Calculated properties

When a sheet of Nb2CSe2 [P-3m1] (2 layers) is calculated with rVV10, the cleavage energy Ecl is 0.51 J m-2. We ran optB88-vdW on a neutral native Au interstitial in CaAuAl [Pnma] (supercell size: 24 atoms) and found that its mean density of states in a window of roughly ±0.4 eV centred on EF is 0.448 states/eV per atom. We ran optB88-vdW on a (101)-oriented surface of Ti₂Ge [P4/nmm] (slab thickness = 9.7 Å) and found that its work function Φ is 3.17 eV. We ran HSE12s on Na incorporated on the Bi sublattice in eulytite-type bismuth germanate (substitution level 1/8) and found that its computed max. energy gap near EF is 2.506 eV and its computed occupied-unoccupied gap is 2.428 eV. Experimentally, undoped Bi4Ge3O12 (eulytite, I-43d) has a band gap of 4.1 eV (298 K, approximate value). We ran HSE06 on the (101) surface of K2SCl4Br2 [I4/m] (11.3 Å film) and found that its ionization potential is 6.70 eV. When MnFe₂Ni₃ [P4/mmm] is calculated with LDA, the total magnetic moment per atom is 1.23 μB per atom. When SnGeCSi₅ [P222] is calculated with HSE06, the mean density of states in a window of roughly ±0.4 eV centred on EF is 0.079 states/eV per atom. We ran PBEsol on S incorporated on the O sublattice in YAsO [Cm] (substitution level 1/10) and found that its unit-cell edge length a is 5.594 Å, its lattice constant b is 14.22 Å, its c-axis length is 4.029 Å, its mean dopant–neighbour distance over the 4 closest atoms is 2.513 Å and its relative change in mean atomic volume is 3.678 %. We ran r2SCAN on a neutral native O interstitial in W₄MoO₁₂ [I4/mmm] (supercell size: 34 atoms) (remark: doubtful) and found that its net spin magnetisation per cell is 3.021 μ_B. When the neutral Se vacancy (site 4 of 4) in ordered PtSe₁.₆Te₀.₄ [P3̄m1] (45-site supercell, all Δμ = 0 relative to the elemental phases) is calculated with HSE06+D3(BJ) (remark: doubtful: it includes the strain energy of another functional's geometry), the defect formation enthalpy ΔHf is 2.50 eV. When a (111)-oriented surface of strontium [Im3̄m] (slab thickness = 8.1 Å) is calculated with r2SCAN, the work function Φ is 2.49 eV. As measured, Sr (Fm-3m) has a work function of 2.7 eV (photoelectric). We ran r2SCAN on the (10-10) surface of Y3PtAl3Ge2 [P-62m] (12.0 Å film) and found that its ⟨dNN⟩ is 2.743 Å, its z_max − z_min of the slab's atomic positions is 10.93 Å and its shortest interatomic distance is 2.584 Å. We ran mBEEF on Ti2Si3 [P63/mmc] and found that its mean density of states in a window of roughly ±0.4 eV centred on EF is 0.485 states/eV per atom. We ran PBEsol on Hg incorporated on the Al sublattice (site 5 of 5) in CoPtNi₃Al₅ [P4mm] (substitution level 1/20) and found that its mean density of states in a window of roughly ±0.4 eV centred on EF is 0.477 states/eV per atom. We ran PBEsol on Hg₃Te₂Se [Pm] and found that its V/N is 32.8 Å³ per atom. We ran revTPSS on ordered MgSe₀.₅Te₀.₅ [R3m] (remark: doubtful: it includes the strain energy of another functional's geometry) and found that its formation energy is -1.09 eV/atom. When the (110) surface of BaCaZn [P4/mmm] (5.5 Å film) is calculated with LDA, the work function Φ is 1.40 eV. When a 2D sheet of PuBr3-type neodymium bromide (thickness 1 layer) is calculated with HSE03, the ionization potential is 7.47 eV. We ran r2SCAN on a (010)-oriented surface of ZrNbNiP [P2₁/m] (slab thickness = 5.3 Å) and found that its work function Φ is 3.64 eV. We ran HISS on a (001)-oriented surface of HfCoSi [Pnma] (slab thickness = 10.5 Å) (remark: doubtful: it includes the strain energy of another functional's geometry) and found that its E_surf is 3.06 J m-2. When Zr₂CoSi [Pmc2₁] is calculated with r2SCAN, the unit-cell edge length a is 3.780 Å, the lattice constant b is 5.331 Å, the c-axis length is 6.842 Å, the density ρ is 6.490 g/cc, the ⟨dNN⟩ is 2.549 Å and the shortest interatomic distance is 2.430 Å. When the (010) surface of MnCoB2 [Pmc21] (7.9 Å film) is calculated with PBEsol+DMFT, the largest paramagnetic-state d-shell local moment at long times is 3.521 μ_B and the largest instantaneous d-electron local moment is 3.689 μ_B. When TaNbAs4 [P1] is calculated with PET-OMat-S (machine-learned potential), the bulk elastic modulus is 115 GPa. When a (112̄0)-oriented surface of Ti₂Co₃Al₂ [R3m] (slab thickness = 5.5 Å) is calculated with PBEsol (remark: doubtful: the cells may differ in a second way, such as a distortion that only some of them made, so their differences needn't come from the stated change), the mean density of states in a window of roughly ±0.2 eV centred on EF is 0.964 states/eV per atom. We ran r2SCAN on a neutral Se vacancy in a sheet of In2SeS (32-atom cell) (remark: doubtful) and found that its ionization potential is 5.87 eV. When the neutral S vacancy (site 1 of 2) in Zn₇S₃Te₄ [Imm2] (supercell size: 28 atoms) is calculated with r2SCAN, the computed max. energy gap near EF is 1.084 eV and the computed occupied-unoccupied gap is 1.084 eV. We ran RPA@r²SCAN on Hf₂TeSeH₂I₂ [Pm] and found that its formation energy referenced to the R3m phases of HfTeHI and HfSeHI is 6.405 meV per atom. When a (100)-oriented surface of Sr₂AlBiO₆ [I4/m] (slab thickness = 5.6 Å) is calculated with r²SCAN+rVV10, the E_surf is 1.26 J m-2. When BaSnPbTe₃ [C2/m] is calculated with HSE06 (remark: doubtful: it includes the strain energy of another functional's geometry), the formation energy referenced to the P3̄m1 phases of BaPb₂Te₃ and BaSn₂Te₃ is 1.204 meV per atom. We ran HSE06 on the neutral O vacancy (site 3 of 6) in Cd₃B₂O₆ [P1̄] (supercell size: 44 atoms) and found that its computed max. energy gap near EF is 2.439 eV and its computed occupied-unoccupied gap is 2.439 eV. When Mg₂Au₃Ag₃ [Immm] is calculated with r2SCAN, the unit-cell edge length a is 4.775 Å, the lattice constant b is 4.780 Å and the c-axis length is 12.28 Å. When a (112̄0)-oriented surface of FeCoPtNi [R3m] (slab thickness = 6.5 Å) is calculated with r2SCAN, the mean density of states in a window of roughly ±0.2 eV centred on EF is 0.759 states/eV per atom, the spin polarisation of the electronic states near the Fermi level is -62.40 % and the maximum site-projected spin moment is 3.260 μ_B.